Calculated properties

NbAlCa2O6 (space group Fm-3m), in the Sr2AlNbO6 lattice
functional: SevenNet-l3i5 (machine-learned potential)
B0: 146 GPa

GaCoFe (space group P6_3/mmc)
functional: HSE06 hybrid DFT
remark: doubtful: it includes the strain energy of another functional's geometry
formation energy: -0.07 eV/atom